1. Na2AuCoO4 [Cm], +1.5% biaxial strain in the (100) plane, other dimensions held: GGA-PBEsol (remark: doubtful: it relaxed to a cell whose proportions differ from the given one's by over 8%) magnetic moment per atom 0.00 μB/atom
2. inverse Heusler Ti<sub>2</sub>CoSi: LDA magnetic moment per atom 0.69 μB/atom